First-principles data

At the MS2 level, Sr₂CdSi in Amm2, no. 38 (in the unit cell of Sr₂InSi) shows a density of states within about 0.2 eV of the Fermi level of 0.690 states/eV per atom and a mean Fermi velocity of 2.440 10⁵ m/s.